Calculated properties

## TlCuSe in P4/nmm
DFT-HSE06 results
magnetic moment: 0.00 μB per atom

## Au2ThN in Cmcm
DFT-r2SCAN results
magnetic moment: 0.00 μB per atom

## OsMoNb2 in Fm-3m
DFT-PBEsol results
electron-phonon resistivity at 300 K: 10.1 μΩ cm

## Ir3Pd3Pt4H2 in P-4m2, wavelength: 633, thickness: 10
DFT-PBEsol results
mean absorption cross section per unit volume of a small sphere in water at wavelengths from 700 to 1350 nm: 1.8 μm² per μm³
imaginary part of the interband dielectric function averaged over 800–2500 nm: 83.6

## Sb2Se2S in R-3m
r2SCAN+rVV10 results
electron effective mass: 0.15 m0

## Dy2Tl5In in P4/mmm
DFT-r2SCAN results
remark: 4f moments left out
magnetic moment: 0.00 μB per atom

## TaZrCN in R3m
DFT-r2SCAN results
average volume per atom: 11.8 Å3/atom

## CuSr2LiAs2 in Pmmn
r2SCAN+rVV10 results
electron effective mass: 0.39 m0